First-principles data

formula & case & functional & remark & transition-state destabilisation relative to the clean surface, both energies referenced to the gas (positive = less stable) [eV] \\
\hline
HCHO(ads) → CH$_2$(ads) + O(ads) on acetylacetonate-covered Ru(0001) (2.5 ligands/nm²) & 1.59 nm² cell, acac: acetylacetonate & RPBE//rev-vdW-DF2 & the barrier may be too high, as the path starts above the reactants' lowest state; the clean surface's cell may differ in width & 0.50 \\
NH$_3$* + Cl* → NH$_2$* + HCl* on Rh(211) predosed to 5.6 Cl per nm² & 1.07 nm² cell & rev-vdW-DF2 & this method missed its lab check on clean surfaces' barriers; the layer rearranges into a higher form than its reference, and a lower one may exist; the clean surface's value is doubtful & 0.54 \\
H abstraction from H$_2$O* to give OH* and H* on Mo(110) bearing 1.7 PhEt per nm² & 1.75 nm² cell, PhEt: ethylbenzene & RPBE//rev-vdW-DF2 & the search may have missed a lower arrangement of the layer; the clean surface's cell may differ in width & 0.39 \\
the reaction CH3OH* + F* → CH3O* + HF* on Ir(211) precovered with 12.8 F per nm² & 1.09 nm² cell & rev-vdW-DF2 & this method missed its lab check on clean surfaces' barriers; the layer rearranges into a higher form than its reference, and a lower one may exist; it binds differently on the clean surface; the clean surface's value is doubtful; the top lies below the separated reactants or products & 0.47 \\